Q: What does transition-state theory on HSE06-D3(BJ)//r²SCAN+rVV10 with a ωB97M-V cluster correction give for the reaction O-H* + BCl3 → O-BCl2* + HCl (first ligand exchange) on Si(100)-(2×1), with one OH and one H on each dimer, and every OH on the same side of the row (1.18 nm² cell) (remark: r2SCAN+rVV10 missed its lab check on barriers)?
A: The base-10 log of the elementary-step rate constant, in s⁻¹, from the adsorbed initial state at 400 °C is 5.3.

Q: What does transition-state theory on r²SCAN+rVV10 give for the reaction Mg-O-H* + Hf(NMe2)4 → Mg-O-Hf(NMe2)3* + HNMe2 (next cycle's ligand exchange; following O-H* + MgCp2 → O-Mg(C5H5)* + CpH and then O-Mg(C5H5)* + H2O → O-Mg(OH)* + CpH; the grafted Mg is bonded to two O and one OH of the surface) on α-cristobalite SiO2(101) with 4.9 single Si-OH groups per nm² (1.63 nm² cell) (remark: this method missed its lab check on barriers; a barrierless path may exist; a lower path may exist; other bonds change too; the products lie above the transition state; the reference surface relaxed to a lower form)?
A: The log10[k(100 °C)/s⁻¹], starting from the adsorbed state is 3.8, the log10[k(200 °C)/s⁻¹], starting from the adsorbed state is 5.7, the log10[k(300 °C)/s⁻¹], starting from the adsorbed state is 6.9 and the log10[k(400 °C)/s⁻¹], starting from the adsorbed state is 7.7.